DFT results

WReSe4 in Cm
functional: PBE+rVV10L
remark: doubtful: it includes the strain energy of another functional's geometry
heat of formation: -0.3 eV per atom